Calculated properties

When V_Mo⁰ in MoMg3O6 (R3, #146) (70-atom simulation cell) is calculated with DD-RSH-CAM, the theoretical E_gap (HOMO-LUMO) is 4.043 eV, the total spin moment ms of the cell is 6 Bohr magnetons and the maximum spin magnetic moment on a single atom is 0.861 Bohr magnetons.
We ran rev-vdW-DF2 on Pb_Sn (site 4 of 4) in PtSn4S9Se (Cm, #8) (doped with 12.5% lead) and found that its theoretical E_gap (HOMO-LUMO) is 0.136 eV.
When V_La⁰ (site 1 of 2) in HfLa2SrO6 (R3, #146) (40-atom simulation cell) is calculated with HISS, the theoretical E_gap (HOMO-LUMO) is 3.159 eV, the total spin moment ms of the cell is 3 Bohr magnetons and the maximum spin magnetic moment on a single atom is 0.628 Bohr magnetons.
When Zn_Te⁰ (site 1 of 2) in ordered ZnS0.5Se0.25Te0.25 (P3m1, #156) (48-atom simulation cell) is calculated with GGA-PBEsol, the theoretical E_gap (HOMO-LUMO) is 0.000 eV.